First-principles data

amorphous SiCN:H with a hydrogen content of 39 at.% (simulation cell Si36N22C28H54), reaction Si-C + HBr → Si-Br + H-C of one molecule with one Si-C bond, one representative site, d(Si–C) = 1.87 Å, attacked Si bound to 1 N + 3 C, leaving C to 2 H + 2 Si, ∠Si–C–X = 105°, 113°, 117°; PBE0-D3(BJ) on r²SCAN+rVV10 geometries (remark: not checked against measurements; the glass is a bond-switching model); pre-reactive complex energy relative to the separated reactants (free molecule and empty glass): -0.48 eV